MgHg3S2O2 (No. 156) / PW91 (remark: doubtful: it includes the strain energy of another functional's geometry) / energy of mixing from MgHg3O4 and MgHg3S4 in the P3m1 structure: 74.95 meV/atom